First-principles data

| Crystal | System | Method | Remark | Result |
|---|---|---|---|---|
| copper adatom on the aluminum-terminated (110) face of CuAl in the C2/m structure | ideal cut, lowest-energy termination, cell with β = 125° | DFT (r2SCAN) | not checked against measurements; its lowest form is Cu on Al's site plus Al adatom; a lower path may exist; this ideal face wouldn't be stable in equilibrium | Vineyard frequency prefactor, [1-10] crossing hop 4.5 THz; imaginary frequency of the transition state across [1-10] (absolute value) 1.5 THz |
| Al vacancy on Al-terminated D019 Al3Y(10-11) | ideal cut, lowest-energy termination | DFT (r2SCAN) | not checked against measurements; uses lower magnetic states in which it wasn't relaxed; this ideal face wouldn't be stable in equilibrium | Vineyard frequency prefactor, [010] crossing hop 14 THz; imaginary frequency of the transition state across [010] (absolute value) 2.2 THz |
| single Zr vacancy on Al₃Zr(100) (L12 structure, Al/Zr termination) | ideal cut, lowest-energy termination | DFT (r2SCAN) | not checked against measurements; may include the magnetism of the slab's underside; uses lower magnetic states in which it wasn't relaxed; an unusually large prefactor, for which the harmonic approximation is untested | Vineyard prefactor 6000 THz |
| gold adatom on the aluminum-terminated (001) face of AuAl in the P21/m structure | ideal cut, lowest-energy termination, cell with β = 92° | DFT (r2SCAN) | not checked against measurements; its lowest form is Al vacancy plus Al adatom plus Au adatom; a lower path may exist; this ideal face wouldn't be stable in equilibrium | effective attempt frequency ν* (Vineyard) for migration along [010] 1.4 THz; magnitude of the imaginary frequency at the saddle point, along [010] 0.6 THz |